DFT results

Fe1 Pd2 in Immm was studied in DFT (r2SCAN), where its interband imaginary permittivity ε″ at 3 eV equals 14 and its interband imaginary permittivity ε″ at 5 eV equals 5.4.